Computed values

crystal & system & theory & newly formed H-N bond length in the product [Å] \\
\hline
pristine TiN(100) & reaction benzotriazole → C6H4N3* + H* (by N-H scission, with the H going to the surface's N), 1.16 nm² cell & r²SCAN+rVV10 & 1.04 \\